DFT results

With PBEsol on r²SCAN geometries, we obtain for an added Sb atom in a-Si2N2O (mean over cells' lowest sites) (remark: not checked against measurements; a learned potential made the glass; the guest binds to a flaw of the glass in some cells; this method may prefer other sites; inside a band) a charge-state transition level (+3/+2) referenced to the VBM of -0.17 eV.
Calculations on C replacing Y (CY) in YAl3N4 (space group Cm) (an ordered alloy) with DD-RSH-CAM (remark: this method missed its lab check) yield a charge-state transition level (+1/-1) referenced to the VBM of 3.46 eV and a charge-state transition level (+1/-1) under the CBM of 0.81 eV.
With r²SCAN+rVV10 with spin–orbit coupling, we obtain for Zn-doped puckered SnS monolayer, Zn on the Sn sublattice, free-standing (remark: such values missed their lab check) a charge-state transition level (0/-2) referenced to the VBM of 1.95 eV, a charge-state transition level (0/-2) under the CBM of -0.16 eV and a position of the 0/-2 defect transition level relative to E_vac of -3.02 eV.
Calculations on an O-site vacancy (VO) in hexagonal GeO2 (in its lowest form at each charge) with HSE06 hybrid DFT (remark: not checked against measurements) yield a charge-state transition level (+2/0) referenced to the VBM of 2.51 eV, a dε(+2/0)/dP, referenced to the VBM of 26 meV/GPa and a d(E_C − E_T)/dp, +2/0 level of 30 meV/GPa.
Calculations on W at an interstitial site (W_i) in anatase TiO2 (space group I41/amd) with r²SCAN with HSE06 band edges (remark: a lower state may be missing; spin-orbit coupling matters here, and is left out; less sure for a partly filled d or f shell; the host's gap is unsure) yield a charge-state transition level (+4/+2) referenced to the VBM of 3.13 eV and a charge-state transition level (+4/+2) under the CBM of 0.50 eV.
Calculations on Cu replacing Zn next to Li replacing Zn (CuZn–LiZn) in B4 ZnO (in its lowest form at each charge) with HSE06 hybrid DFT (remark: not checked against measurements) yield a charge-state transition level (0/-1) referenced to the VBM of 0.70 eV, a dε(0/-1)/dP, referenced to the VBM of -1 meV/GPa and a d(E_C − E_T)/dp, 0/-1 level of 17 meV/GPa.
With HSE06 hybrid DFT, we obtain for oxygen interstitial (O_i) in amorphous In-Zn oxide with In:Zn = 1:3 (at a site where it rests at charge 0 as a peroxide ion, with O bonded to Zn at 1.95 Å, In at 2.21 Å, and O bonded to Zn at 1.95 Å, Zn at 2.06 Å) (remark: a learned potential made the glass; not checked against measurements, and a related check on crystals missed; one site in one model; includes a lasting rearrangement of the glass) a charge-state transition level (0/-2) referenced to the VBM of 1.75 eV.
With DD-RSH-CAM, we obtain for C on Te's site in trigonal Te (space group P3121) (remark: an unsure finite-size correction; a charge may not be stable; spin-orbit coupling matters here, and is left out; this method missed its lab check) a charge-state transition level (0/-1) referenced to the VBM of 0.11 eV, a charge-state transition level (0/-1) under the CBM of 0.33 eV, a charge-state transition level (-1/-2) referenced to the VBM of 0.23 eV and a charge-state transition level (-1/-2) under the CBM of 0.21 eV.
With r²SCAN+rVV10 with HSE06 band edges + a hydrogenic model with r²SCAN's band mass, we obtain for Li at an interstitial site (Li_i) in rhombohedral GeTe (remark: a lower state may be missing; spin-orbit coupling matters here, and is left out; this method missed its lab check) a charge-state transition level (+1/0) referenced to the VBM of 0.72 eV and a charge-state transition level (+1/0) under the CBM of 0.00 eV.
With rev-vdW-DF2, we obtain for a vacancy of Zr in free-standing monolayer ZrNCl (β) (remark: such values missed their lab check) a charge-state transition level (+2/+1) referenced to the VBM of -0.07 eV, a charge-state transition level (+2/+1) under the CBM of 1.98 eV, a position of the +2/+1 defect transition level relative to E_vac of -6.95 eV, a charge-state transition level (+1/0) referenced to the VBM of 0.29 eV, a charge-state transition level (+1/0) under the CBM of 1.62 eV and a position of the +1/0 defect transition level relative to E_vac of -6.59 eV.
Calculations on interstitial Co in zinc-blende CdS (space group F-43m) with HSE06 hybrid DFT (remark: a lower state may be missing; less sure for a partly filled d or f shell; this method missed its lab check) yield a charge-state transition level (+2/+1) referenced to the VBM of 1.45 eV and a charge-state transition level (+2/+1) under the CBM of 0.65 eV.
With HSE06 hybrid DFT, we obtain for interstitial Cr in Ta3N5 (space group Cmcm) (remark: a lower state may be missing; less sure for a partly filled d or f shell; a charge may not be stable; an unsure finite-size correction; this method missed its lab check) a charge-state transition level (+6/+3) referenced to the VBM of 0.13 eV and a charge-state transition level (+6/+3) under the CBM of 2.15 eV.
Calculations on Zr adsorbed on free-standing single-layer 2H-MoS2 with dielectric-dependent range-separated hybrid r²SCAN (remark: the same atoms are lower as another defect; such values missed their lab check) yield a charge-state transition level (+1/0) referenced to the VBM of 1.67 eV, a charge-state transition level (+1/0) under the CBM of 1.08 eV, a position of the +1/0 defect transition level relative to E_vac of -4.99 eV, a charge-state transition level (0/-1) referenced to the VBM of 2.61 eV, a charge-state transition level (0/-1) under the CBM of 0.14 eV and a position of the 0/-1 defect transition level relative to E_vac of -4.05 eV.
Calculations on Sb replacing La (SbLa) in rhombohedral perovskite LaAlO3 with DD-RSH-CAM (remark: r2SCAN misplaces the host's 4f levels; the host's gap may be too wide) yield a charge-state transition level (+2/0) referenced to the VBM of 2.20 eV and a charge-state transition level (+2/0) under the CBM of 4.19 eV.
With HSE06 hybrid DFT, we obtain for Mo replacing Zr (MoZr) in ZrO2 (space group Pca21) (remark: less sure for a partly filled d or f shell; the host's gap may be too narrow) a charge-state transition level (+2/+1) referenced to the VBM of 2.35 eV, a charge-state transition level (+2/+1) under the CBM of 3.18 eV, a charge-state transition level (+1/0) referenced to the VBM of 2.60 eV, a charge-state transition level (+1/0) under the CBM of 2.93 eV, a charge-state transition level (0/-1) referenced to the VBM of 3.82 eV and a charge-state transition level (0/-1) under the CBM of 1.71 eV.
Calculations on Ag replacing Al (AgAl) in 2H-AlN (in its lowest form at each charge) with HSE06 hybrid DFT (remark: not checked against measurements) yield a charge-state transition level (0/-1) referenced to the VBM of 1.72 eV, a dε(0/-1)/dP, referenced to the VBM of 6 meV/GPa and a d(E_C − E_T)/dp, 0/-1 level of 38 meV/GPa.
With r²SCAN+rVV10 with spin–orbit coupling, we obtain for a vacancy of Mo beside a vacancy of Se in free-standing monolayer 2H-MoSe2 (remark: such values missed their lab check) a charge-state transition level (+1/0) referenced to the VBM of -0.05 eV, a charge-state transition level (+1/0) under the CBM of 1.51 eV, a position of the +1/0 defect transition level relative to E_vac of -5.53 eV, a charge-state transition level (0/-1) referenced to the VBM of 0.75 eV, a charge-state transition level (0/-1) under the CBM of 0.71 eV and a position of the 0/-1 defect transition level relative to E_vac of -4.73 eV.
With DD-RSH-CAM, we obtain for Zr on W's site in 2H-WSe2 (space group P63/mmc) (remark: less sure for a partly filled d or f shell) a charge-state transition level (-1/-2) referenced to the VBM of 0.75 eV and a charge-state transition level (-1/-2) under the CBM of 0.76 eV.
With r2SCAN meta-GGA, we obtain for Sb replacing Si (SbSi) in beta-Si3N4 (space group P63/m) (in its lowest form at each charge) (remark: not checked against measurements) a charge-state transition level (+1/-1) referenced to the VBM of 2.19 eV, a dε(+1/-1)/dP, referenced to the VBM of -2 meV/GPa and a d(E_C − E_T)/dp, +1/-1 level of 17 meV/GPa.
Calculations on S replacing O (SO) in bixbyite In2O3 (space group Ia-3) with HSE06 hybrid DFT (remark: the host's gap may be too narrow) yield a charge-state transition level (+4/+2) referenced to the VBM of 1.15 eV, a charge-state transition level (+4/+2) under the CBM of 1.45 eV, a charge-state transition level (+2/0) referenced to the VBM of 1.54 eV and a charge-state transition level (+2/0) under the CBM of 1.06 eV.
With HSE06 hybrid DFT, we obtain for Mn on W's site beside a vacancy of S in free-standing monolayer 2H-WS2 (remark: such values missed their lab check) a charge-state transition level (+1/0) referenced to the VBM of 0.24 eV, a charge-state transition level (+1/0) under the CBM of 2.12 eV, a position of the +1/0 defect transition level relative to E_vac of -5.87 eV, a charge-state transition level (0/-1) referenced to the VBM of 1.51 eV, a charge-state transition level (0/-1) under the CBM of 0.86 eV and a position of the 0/-1 defect transition level relative to E_vac of -4.61 eV.
Calculations on interstitial H in HfZrO4 (space group P-1) (an ordered alloy) with HSE06 hybrid DFT (remark: a lower state may be missing; the host's gap may be too narrow) yield a charge-state transition level (+1/-1) referenced to the VBM of 4.06 eV and a charge-state transition level (+1/-1) under the CBM of 1.39 eV.
With HSE06 hybrid DFT, we obtain for an Al-site vacancy (VAl) in sapphire (Al2O3) (net spin 3 μB at charge 0 and 2 μB at charge -1) (remark: the spin is unsure) a charge-state transition level (0/-1) referenced to the VBM of 1.52 eV and a charge-state transition level (0/-1) under the CBM of 6.60 eV.
Calculations on Zn on Si's site next to interstitial H in diamond cubic Si (space group Fd-3m) (net spin 1 μB at charge 0 and 0 μB at charge -1) with HSE06 hybrid DFT yield a charge-state transition level (0/-1) referenced to the VBM of 0.27 eV and a charge-state transition level (0/-1) under the CBM of 0.87 eV.
With HISS, we obtain for interstitial Rh in monoclinic HfO2 (space group P21/c) (net spin 0 μB at charge +1 and 1 μB at charge 0) (remark: one charge is never the lowest (negative U); this method missed its lab check) a charge-state transition level (+1/0) referenced to the VBM of 5.23 eV and a charge-state transition level (+1/0) under the CBM of 1.35 eV.
With dielectric-dependent range-separated hybrid r²SCAN, we obtain for P-doped puckered GeS monolayer, P on the S sublattice, free-standing (remark: such values missed their lab check) a charge-state transition level (+1/0) referenced to the VBM of 0.64 eV, a charge-state transition level (+1/0) under the CBM of 2.82 eV, a position of the +1/0 defect transition level relative to E_vac of -5.50 eV, a charge-state transition level (0/-1) referenced to the VBM of 1.57 eV, a charge-state transition level (0/-1) under the CBM of 1.89 eV and a position of the 0/-1 defect transition level relative to E_vac of -4.57 eV.
With DD-RSH-CAM, we obtain for Ag replacing Sc (AgSc) in ScAl7N8 (space group Cm) (an ordered alloy) (remark: less sure for a partly filled d or f shell) a charge-state transition level (+1/0) referenced to the VBM of 1.90 eV, a charge-state transition level (+1/0) under the CBM of 4.11 eV, a charge-state transition level (0/-1) referenced to the VBM of 2.48 eV, a charge-state transition level (0/-1) under the CBM of 3.53 eV, a charge-state transition level (-1/-2) referenced to the VBM of 3.09 eV and a charge-state transition level (-1/-2) under the CBM of 2.93 eV.
With r²SCAN with HSE06 band edges, we obtain for a Sc substitutional (ScC) in cubic diamond (C) (remark: less sure for a partly filled d or f shell; a charge may not be stable; an unsure finite-size correction; the host's gap may be too narrow; this method missed its lab check) a charge-state transition level (+2/+1) referenced to the VBM of 0.03 eV and a charge-state transition level (+2/+1) under the CBM of 5.27 eV.
Calculations on Ca replacing Sn (CaSn) in rutile SnO2 with HSE06 hybrid DFT (remark: a charge may not be stable; the host's gap may be too narrow) yield a charge-state transition level (0/-1) referenced to the VBM of 0.86 eV, a charge-state transition level (0/-1) under the CBM of 2.00 eV, a charge-state transition level (-1/-2) referenced to the VBM of 1.09 eV and a charge-state transition level (-1/-2) under the CBM of 1.77 eV.
With HSE06 + a hydrogenic model with r²SCAN's band mass, we obtain for Zn replacing In (ZnIn) in cubic InP (space group F-43m) (remark: not checked against measurements) a charge-state transition level (0/-1) referenced to the VBM of 0.04 eV and a charge-state transition level (0/-1) under the CBM of 1.37 eV. Experimentally, InP (F-43m) has a defect level above the valence band of 46.4 meV (for Zn, acceptor, In site) and a defect level above the valence band of 47.3 meV, or 0.0473 eV (for Zn, acceptor, luminescence).
Calculations on Zr replacing Mo (ZrMo) in α-MoTe2 with G0W0@r²SCAN + r²SCAN+rVV10 relaxation energies (remark: less sure for a partly filled d or f shell; not converged with the cell's size; not checked against measurements) yield a charge-state transition level (-1/-2) referenced to the VBM of 0.59 eV.
With DD-RSH-CAM, we obtain for Mn at an interstitial site (Mn_i) in ZnInGaO4 (space group R3m) (remark: a lower state may be missing; less sure for a partly filled d or f shell; a charge may not be stable; the host's gap may be too wide; the guest may have taken a host atom's site; this method missed its lab check) a charge-state transition level (+4/+3) referenced to the VBM of 0.19 eV and a charge-state transition level (+4/+3) under the CBM of 4.28 eV.